DFT results

| Crystal | Space group | System | Method | Electronic DOS in a window of about ±0.2 eV centered on the Fermi energy [states/eV per atom] | Mean Fermi speed [10⁵ m/s] |
|---|---|---|---|---|---|
| MoIr2Al | P4/mmm | on the lattice of MoNi2Al | hybrid DFT (HSE06) | 0.240 | 8.447 |
| Au2ScSb | I4/mmm, tetragonal | - | r2SCAN+SOC | 0.367 | 7.742 |